DFT results

r2SCAN+rVV10 predicts that the band of the O-H stretch of weakly hydrogen-bonded OH2 bonded to Y (one mode per cell) at the reacting site after the step Y-O-H* + HfCl4 → Y-O-HfCl3* + HCl (earlier: YCp3 binds at O-H and loses Cp as CpH, then H2O replaces the grafted group's Cp with OH, releasing CpH (twice)) on (101)-oriented alpha-cristobalite SiO2 with 4.9 Q3 Si-OH surface sites per nm² (computational cell 1.6 nm² in area) (remark: such values missed their lab check in r2SCAN+rVV10; one OH had gained or lost an atom beforehand, which the equation doesn't show; the product may have lower forms; rough for a hydrogen-bonded group) has a 0→1 transition wavenumber (Morse oscillator estimate) of 3443 cm-1.